| Crystal | Space group | Method | Result |
|---|---|---|---|
| orthorhombic MoNiRu | #63 | r²SCAN | energy of formation -0.01 eV per atom |
| orthorhombic ScNbNi2Sn2 | #31 | r²SCAN | nearest neighbours (Nb–Ni) 2.45 Å; nearest neighbours (Ni–Sn) 2.55 Å; nearest neighbours (Sc–Ni) 2.63 Å |
| Ba7Sc(BO3)6 | R-3 | r²SCAN | states at the Fermi level 0.37 per eV per atom |
| monoclinic Cs2Na3InO4 | #14 | r²SCAN | electron density of states mass 0.37 m_e; effective density of conduction states at 300 K 5.6e+18 per cm³; distance to the next conduction band 1.16 eV; hole mass 4.9 m_e; hole density of states mass 12 m_e; effective density of valence states at 300 K 9.9e+20 per cm³ |